Calculated properties

crystal; space group; case; theory; remark; result
B2 NbRu; Pm3̄m, cubic; on the lattice of HfRu; DFT (LDA); -; "density of states within about 0.2 eV of the Fermi level 1.646 states/eV per atom; mean Fermi velocity 3.110 10⁵ m/s"
InSbTi₆; P6̄m2, hexagonal; at 7.5 GPa; WC; -; density of states within about 0.2 eV of the Fermi level 1.042 states/eV per atom
Ru₃TaW₄; Cmmm, orthorhombic; on the lattice of TaW4Mo3; DFT-PBE; -; density of states within about 0.2 eV of the Fermi level 1.272 states/eV per atom
B2 MgPd; -; +2% uniaxial strain along [001]; DFT (r2SCAN); -; "density of states within about 0.2 eV of the Fermi level 0.393 states/eV per atom; mean Fermi velocity 6.486 10⁵ m/s; uniaxial stress, positive in tension -1.685 GPa"
AlCTa₃; Pm3̄m, cubic; -; DFT (r2SCAN); -; "density of states within about 0.2 eV of the Fermi level 1.274 states/eV per atom; elastic constant C11 182.3 GPa; elastic constant C12 239.4 GPa; elastic constant C44 -15.66 GPa"
Sn2Pb3CGe4; Imm2; -; DFT-PBEsol; -; density of states within about 0.2 eV of the Fermi level 0.182 states/eV per atom
Cu₃Pd; Pm3̄m, cubic; on the lattice of PdAu3; DFT-PBE; -; "density of states within about 0.2 eV of the Fermi level 0.378 states/eV per atom; mean Fermi velocity 7.411 10⁵ m/s"
Si₃V; Pm3̄n, cubic; -; DFT-PBE; -; "density of states within about 0.2 eV of the Fermi level 0.562 states/eV per atom; spin polarisation near the Fermi level -59.52 %; largest spin moment on one atom 1.068 μB"
AgAsPCl; Pm; at 1.5 GPa; DFT-PBE; doubtful; density of states within about 0.2 eV of the Fermi level 0.249 states/eV per atom
Fe₂O₆SrZr; P4/mmm, tetragonal; at 12 GPa; DFT-PBEsol; -; "density of states within about 0.2 eV of the Fermi level 0.522 states/eV per atom; spin polarisation near the Fermi level -56.11 %; largest spin moment on one atom 1.438 μB"
cubic perovskite CaMoO₃; -; on the lattice of SrMoO3; DFT-PBEsol; -; density of states within about 0.2 eV of the Fermi level 0.359 states/eV per atom
NiRu; Pm3̄m, cubic; at 1.5 GPa; DFT-PBEsol; -; "density of states within about 0.2 eV of the Fermi level 1.133 states/eV per atom; mean Fermi velocity 4.232 10⁵ m/s"